Calculated properties

Within r2SCAN, In2Sr3Zn2 in C2/m is found to have a shear elastic modulus of 11.7 GPa, a Young modulus of 31.4 GPa, a Poisson's ratio (μ) of 0.33, a volumetric mass density of 4.76 g/cm³, a bulk modulus of elasticity of 30.5 GPa and a universal anisotropy of 6.3.
Within r²SCAN+rVV10, Cs2GdLaS4 in P-3m1 is found to have a formation energy per atom of -2.16 eV per atom.
Al2SbAs in P-4m2 was studied in r²SCAN+rVV10, where its valence-band separation E_v1 − E_v2 equals 0.00 eV.
Co4Ge6Zn in I-42m was studied in r2SCAN, where its 11 component of the elastic stiffness tensor in Voigt notation equals 259 GPa, its 12 component of the elastic stiffness tensor in Voigt notation equals 87.1 GPa, its 13 component of the elastic stiffness tensor in Voigt notation equals 85.0 GPa, its 33 component of the elastic stiffness tensor in Voigt notation equals 272 GPa, its 44 component of the elastic stiffness tensor in Voigt notation equals 82.6 GPa and its 66 component of the elastic stiffness tensor in Voigt notation equals 45.0 GPa.
Within r2SCAN, Cu4Hf3Si2 in P-62m is found to have an absorption cross section per particle volume (C_abs/V) for a small sphere immersed in water, 400 to 700 nm of 12 μm²/μm³ and an absorption cross section per particle volume (C_abs/V) for a small sphere immersed in water, 700 to 1350 nm of 4.7 μm²/μm³.
Within r2SCAN, Ga3MgPt in I4mm is found to have a DOS at E_F with SOC of 0.30 per eV per atom.
Within r2SCAN, C2InNb4S in P-6m2 is found to have a spectral reflectance R(λ) at 450 nm of 49 %, a spectral reflectance R(λ) at 550 nm of 46 %, a spectral reflectance R(λ) at 633 nm of 52 % and a spectral reflectance R(λ) at 650 nm of 53 %.
Within r²SCAN+U, BFe2GaO5 in Pbam is found to have a hydrostatic pressure coefficient of the energy gap of 15.8 meV/GPa, a computed derivative of the band gap with respect to ln V of -2.75 eV, a computed dE_g^dir/d ln V of 2.87 eV, a volume scaling exponent of the magnetic moment of 0.03 and a bulk modulus of elasticity of 175 GPa.
HRhV in P4/mmm was studied in r2SCAN, where its interband contribution to ε_2 at 3 eV equals 19 and its interband contribution to ε_2 at 5 eV equals 7.1.
Within r2SCAN, La3MgCo in C2/m is found to have a volume of 30.4 Å3/atom.
Within r2SCAN, AlGaSn in P2_1/m is found to have a spectral reflectance R(λ) at 450 nm of 87 %, a spectral reflectance R(λ) at 550 nm of 87 %, a spectral reflectance R(λ) at 633 nm of 86 % and a spectral reflectance R(λ) at 650 nm of 86 %.
Within r2SCAN, Nb4SnTa in C2/m is found to have a DOS at the Fermi level of 1.01 per eV per atom.
Within r2SCAN, BaZnSiO4 in Cm is found to have an O 2p electron count per atom (filled states) of 5.3 and a barycentre of the filled part of the O 2p band referenced to the valence band edge E_v of -2.31 eV.
Within r²SCAN+rVV10, C12H7ClFN3 in P-1 is found to have an electron density-of-states effective mass of 8.7 mₑ, an effective density of states in the conduction band at 300 K of 6.4e+20 cm^-3, an energy separation to the next conduction band of 0.11 eV, a hole mass of 30 mₑ, a hole DOS mass m_dh of 12 mₑ and an effective density of states in the valence band at 300 K of 1.1e+21 cm^-3.
Within r2SCAN, Si4Sr5 in C2/m is found to have an interband contribution to ε_2 at 0.5 eV of 13, an interband contribution to ε_2 at 0.75 eV of 8.7, an interband contribution to ε_2 at 1 eV of 6.2, an interband contribution to ε_2 at 1.25 eV of 8.5, an interband contribution to ε_2 at 1.5 eV of 9.8 and an interband contribution to ε_2 at 2 eV of 12.
Sc2ZnGa2 in P4/mbm was studied in r2SCAN, where its absorption cross section per particle volume (C_abs/V) for a small sphere immersed in water, 400 to 700 nm equals 17 μm²/μm³ and its absorption cross section per particle volume (C_abs/V) for a small sphere immersed in water, 700 to 1350 nm equals 5.6 μm²/μm³.
C8H7F3O in P2_12_12_1 was studied in r²SCAN + spin-orbit coupling, where its spin-splitting energy ΔE (VB) equals 0.00 meV and its conduction-band spin splitting equals 0.00 meV.
F14In3K5 in P4/mnc was studied in r2SCAN, where its computed minimum direct band gap equals 5.70 eV.
Within r2SCAN, Au2PtSc in I-4m2 is found to have a computed band gap of 0.00 eV.
Re2O4Cl5 in P1 was studied in r²SCAN+rVV10 shifted to the HSE06 gap, where its computed offset of the absorption onset above the band gap equals 0.60 eV, its photon energy at which the direct absorption coefficient reaches 10 μm⁻¹ equals 3.70 eV, its direct-transition absorption coefficient α(589 nm) equals 0.00 per μm and its limiting efficiency of a 0.5-micrometre-thick solar cell based on the direct absorption spectrum equals 3.6 %.
Within r2SCAN, Al6Ge4PtY2 in R-3m is found to have a DOS at the Fermi level of 0.20 per eV per atom.
Within r2SCAN, Ba6InSr3 in P2_1/m is found to have a volume of 58.8 Å3/atom.
Within r²SCAN+rVV10, Cl6Hg3Se2Zr in P2_1/c is found to have a formation energy per atom of -1.28 eV per atom.
As2Ni5Y in Immm was studied in r2SCAN, where its spontaneous magnetization equals 0.16 T and its Fermi-level spin polarization equals -24 %.
ScTi2Zn9 in R-3m was studied in r2SCAN, where its avg. Bader vol. (Sc) equals 12.6 Å3, its avg. Bader vol. (Ti) equals 12.9 Å3 and its avg. Bader vol. (Zn) equals 15.9 Å3.
Within r2SCAN, Ag2Cs3F9Rb in P-3m1 is found to have an E(VB) − E(VB−1) in the spin channel of the valence-band maximum of 0.28 eV.
AlV in Pmma was studied in r2SCAN, where its first-neighbor distance r(V–V) equals 2.59 Å and its first-neighbor distance r(Al–Al) equals 2.65 Å.
Within r²SCAN shifted to the HSE06 gap, Ca6H2O13Si3 in P-1 is found to have a photon energy at which the direct absorption coefficient reaches 1 μm⁻¹ of 6.69 eV, a computed offset of the absorption onset above the band gap of 0.35 eV, a photon energy at which the direct absorption coefficient reaches 10 μm⁻¹ of 7.53 eV, a direct-transition absorption coefficient α(589 nm) of 0.00 per μm and a limiting efficiency of a 0.5-micrometre-thick solar cell based on the direct absorption spectrum of 0.0 %.
Within r²SCAN+rVV10, OsBr6Cl in C2/c is found to have a first-neighbor distance r(Br–Cl) of 2.43 Å and a first-neighbor distance r(Os–Br) of 2.43 Å.
Within r2SCAN, Ru2V3 in P4/mmm is found to have a volume scaling exponent of the magnetic moment of 4.90 and a bulk modulus of elasticity of 246 GPa.
Within r2SCAN, Mo2RhPt6 in C2/m is found to have a first-neighbor distance r(Pt–Pt) of 2.70 Å, a first-neighbor distance r(Rh–Pt) of 2.70 Å and a first-neighbor distance r(Mo–Pt) of 2.71 Å.
Within r2SCAN, La3O24Y13 in P1 is found to have an electron density-of-states effective mass of 0.63 mₑ, an effective density of states in the conduction band at 300 K of 1.2e+19 cm^-3, an energy separation to the next conduction band of 0.53 eV, a hole mass of 7.4 mₑ, a hole DOS mass m_dh of 7.9 mₑ and an effective density of states in the valence band at 300 K of 5.6e+20 cm^-3.